Computed values

Task: estimate the DFT (PBEsol) result for Hg₃Zn₃S₅Se (P3m1).
Answer: calculated VBM–CBM gap 0.29 eV

Task: estimate the HSE06 hybrid DFT result for tetragonal zircon BiVO₄ (-0.8% uniaxial strain along [100]).
Answer: calculated VBM–CBM gap 3.83 eV

Task: estimate the WC result for Pt₂NiPdSi₂ (P4̄m2).
Answer: calculated VBM–CBM gap 0.00 eV

Task: estimate the r2SCAN meta-GGA result for YRh (P6₃/mmc).
Answer: calculated VBM–CBM gap 0.00 eV

Task: estimate the DFT (PBEsol) result for Pt₃Zn (P6̄m2).
Answer: calculated VBM–CBM gap 0.00 eV

Q: What does DFT (PBEsol) give for Hf₃MnO (Pm3̄m)?
A: The calculated VBM–CBM gap is 0.00 eV.

Q: What does r²SCAN+D3(BJ) give for Mg4Cl3FAt4 (I-42m)?
A: The calculated VBM–CBM gap is 2.04 eV.

Q: What does DD-RSH-CAM give for PtSiS₃ (C2/m)?
A: The calculated VBM–CBM gap is 3.25 eV.

Task: estimate the WC result for Y₃PdNiCuAl₃ (P6̄).
Answer: calculated VBM–CBM gap 0.00 eV

Q: What does HSE06 hybrid DFT give for Nb₄Cu (C2/m)?
A: The calculated VBM–CBM gap is 0.00 eV.

Task: estimate the vdW-DF3-opt2 result for Al4Sb3As (R-3m).
Answer: calculated VBM–CBM gap 0.00 eV

Task: estimate the HSE06 hybrid DFT result for body-centered cubic Ti.
Answer: calculated VBM–CBM gap 0.00 eV
Experimentally, it has a band gap of 0 eV (β (bcc), metallic, no gap).

Q: What does TPSSh give for Al8NP7 (P-4m2) (at 6 GPa)?
A: The calculated VBM–CBM gap is 1.39 eV.

Task: estimate the evGW@r²SCAN result for ordered YAl₀.₅In₀.₅Cl₄ (P1̄).
Answer: calculated VBM–CBM gap 5.03 eV

Q: What does HSE06 hybrid DFT give for BaSrAgBi (F-43m)?
A: The calculated VBM–CBM gap is 0.26 eV.

Task: estimate the vdW-DF3-opt2 result for Sc₃As₂ (R3̄m).
Answer: calculated VBM–CBM gap 0.00 eV